Simulation summary

PBEsol predicts that Ga4AsP2Bi in P-42m has an energy of mixing from Ga4As3Bi and Ga4P3Bi in the P-43m structure of 2.735 meV/atom.